Simulation summary

crystal; space group; system; functional; remark; substitution energy [eV]
Sr3Cu2O7; I4/mmm; substitutional barium impurity at the strontium site (Ba_Sr) (9-fold site), 1/12 substitution; DFT (PBEsol); -; 0.35
cuprite (Cu2O); -; substitutional platinum impurity at the copper site (Pt_Cu), 1/16 substitution; r²SCAN+rVV10; doubtful: it includes the strain energy of another functional's geometry; 0.90
BaCuSi; P2_13; substitutional cesium impurity at the barium site (Cs_Ba), 1/8 substitution; r²SCAN+D3(BJ)-ATM; doubtful: it includes the strain energy of another functional's geometry; 1.85
InAl2As3; Pmn2_1; substitutional gallium impurity at the indium site (Ga_In), 1/4 substitution; DFT (r2SCAN); -; -0.16
NaMgLaTeO6; P2_1/m; substitutional cesium impurity at the sodium site (Cs_Na), 1/4 substitution; hybrid DFT (HSE06); doubtful: it includes the strain energy of another functional's geometry; 1.30
alpha-V2O5; Pmmn; substitutional iridium impurity at the vanadium site (Ir_V), 1/8 substitution; DFT (PBEsol); -; 6.70
Ba3SrPt2O9; P-3m1; Ca substituting for Ba (9-fold site), 1 in 6; PET-OMAD-S (machine-learned potential); -; 0.70
PbZrO3; Pbam; substitutional tin impurity at the lead site (Sn_Pb) (8-fold site), 1/8 substitution; DFT (PBEsol); -; 0.07
FeB; Cmcm; substitutional bismuth impurity at the iron site (Bi_Fe), 1/12 substitution; DFT (r2SCAN); -; 8.81
CdO; R3m; N substituting for O (site 1 of 3), 1 in 12; hybrid DFT (HSE06); doubtful: it includes the strain energy of another functional's geometry; 5.12
Rh3Ni2CuAl6; C2/m; substitutional ruthenium impurity at the rhodium site (Ru_Rh) (site 1 of 2), 1/9 substitution; hybrid DFT (HSE06); -; 0.50
BaPtSnGe2; I4mm; Ag substituting for Pt, 1 in 5; hybrid DFT (HSE06); -; 1.68